| Compound | Functional | Remark | Thermochemical reaction threshold ΔE(0 K) [eV] |
|---|---|---|---|
| dissociative electron attachment to gas-phase TiOI₂ yielding TiI₂⁻ + O | r2SCAN-D4//ωB97X-D3(BJ) | not checked against measurements; a ground state's spin is unsure | 5.02 |